Calculated properties

compound	system	method	remark	result
nitrogen on oxygen's site with extra hydrogen near the interface of amorphous SiO₂ on amorphous InGaZnO₄, model 2	1.8 Å into the amorphous SiO2 from interface 1	HISS	one site in one model; the passivant doesn't stay bonded at the defect; the same calculation in HSE06 missed its lab check	transition level above valence band of amorphous InGaZnO4 (+3/+2) 1.07 eV; transition level above valence band of amorphous InGaZnO4 (+2/0) 1.25 eV
an O vacancy with added NH near the interface of amorphous Al2O3 on amorphous InGaZnO4	1.5 Å into the amorphous InGaZnO4 from interface 1	HISS	one site in one model; a metastable level in HSE06; the same calculation in HSE06 missed its lab check	transition level above valence band of amorphous InGaZnO4 (+3/+2) 1.42 eV; transition level above valence band of amorphous InGaZnO4 (+1/0) 1.64 eV